1. Mo2C (dimolybdenum carbide) (space group Pbcn, orthorhombic), substitutional W impurity at the Mo site: RPBE on r2SCAN geometries (remark: not checked against measurements) heat of solution of tungsten (references: bulk W and bulk Mo) 0.12 eV